Calculations on neutral B at an interstitial site (B_i) in rutile-type iridium oxide (supercell size: 24 atoms, chemical potential limit: Ir-rich) with LDA (remark: doubtful: it includes the strain energy of another functional's geometry) yield a formation energy of 0.04 eV. Calculations on trigonal TaMoN2 (P-3m1, trigonal) with PET-OMat-S (machine-learned potential) yield a shear modulus (Hill average) of 205.1 GPa, a Young's modulus (Hill average) of 512.7 GPa, an elastic constant C11 of 523.4 GPa, an elastic constant C12 of 214.4 GPa, an elastic constant C13 of 226.8 GPa and an elastic constant C33 of 724.4 GPa. Calculations on costibite CoSbS (Pmn21) with r2SCAN (remark: doubtful: it includes the strain energy of another functional's geometry) yield a formation energy of -0.38 eV per atom. With revPBE, we obtain for a substitutional F impurity at the O site (F_O) in monoclinic sodium hydroxide (12.5% F doping, +0.75% biaxial strain in the (010) plane) a net spin moment of the cell of 1 μB and a largest spin moment on one atom of 0.555 μB. With PBEsol, we obtain for a neutral Mo-site vacancy (V_Mo) in monoclinic W7Mo (C2/m, monoclinic) (supercell of 32 atoms) a density of states within about 0.4 eV of the Fermi level of 0.504 states/eV per atom. Calculations on orthorhombic HfMgB4 (Immm, orthorhombic) with r2SCAN (remark: doubtful: it includes the strain energy of another functional's geometry) yield an energy of mixing from MgB2 and HfB2 in the P6/mmm structure of 55.40 meV/atom. With PBEsol, we obtain for a neutral Na-site vacancy (V_Na) in villiaumite (sodium fluoride) (supercell of 32 atoms) a mean outward shift of the defect site's first shell of neighbours of 0.127 Å and a largest shift of a host atom of 0.127 Å. Calculations on trigonal In2Ga2SSe3 (P3m1, trigonal) with PBE+D3(BJ) yield a shear modulus (Hill average) of 16.08 GPa, a Young's modulus (Hill average) of 40.73 GPa, an elastic constant C11 of 76.26 GPa and an elastic constant C12 of 22.86 GPa. Calculations on a free-standing 2D crystal of trigonal SnSTe (P3m1, trigonal) (4L) with r2SCAN+D3(BJ) yield a work function of 5.03 eV. With PBE, we obtain for a substitutional C impurity at the N site (C_N) (site 6 of 8) in monoclinic Ge3Si3N8 (Pm, monoclinic) (substitution level 1/16) a lattice constant a of 7.940 Å, a lattice constant b of 3.041 Å, a lattice constant c of 7.920 Å, a mean distance from the doped site to its 3 nearest neighbours of 1.852 Å and a change in volume per atom of 1.100 %. Calculations on a sheet of MoSSe (P3m1) (1 layer) with PBE+D3(BJ) (remark: doubtful) yield an electron affinity of 3.58 eV. With PBE, we obtain for the (11-20) surface plane of rhombohedral In5P3AsSb (R3m, rhombohedral) (8.7-Å-thick slab) an electron affinity of 4.03 eV. With LDA, we obtain for rhombohedral ZnSiN2 (zinc silicon nitride) (R3m, rhombohedral) a calculated band gap of 0.91 eV. With optB88-vdW, we obtain for a free-standing 2D crystal of rhombohedral tungsten disulfide (2L) (remark: doubtful) an electron affinity of 4.29 eV. Calculations on a neutral P-site vacancy (V_P) in trigonal In3PAs2 (P3m1, trigonal) (24-atom supercell, referenced to the pure elements) with MACE-MPA-0 (machine-learned potential) yield a formation energy of 1.78 eV. With r2SCAN, we obtain for the (110) surface plane of stishovite (silica) (P4_2/mnm, tetragonal) (15.0-Å-thick slab) an ionization energy of 8.30 eV. In experiments on SiO2 (amorphous), the ionisation energy is 9.4 eV.